{"compound": "amorphous InGaZnO4 of low density (5.24 g/cm³)", "system": "O atom (bonded to 2 In and 2 Ga; 3.32 Å from the defect) at interstitial H (charge -1; as H on metal; nearest metals Ga at 1.6 Å, In at 2.0 Å, Ga at 2.9 Å, Ga at 3.1 Å and Ga at 3.1 Å)", "method": "r2SCAN meta-GGA", "remark": "not checked against measurements; a learned potential made the glass; usually not the lowest form at this charge; without the cell's charged background, about 0.2 eV higher per unit of positive charge; with the core hole its sign may differ", "initial-state O 1s binding-energy shift (relative to its element's mean in the defect-free film) [eV]": 0.16, "initial-state O 1s binding-energy shift (relative to the same atom without the defect) [eV]": -0.46}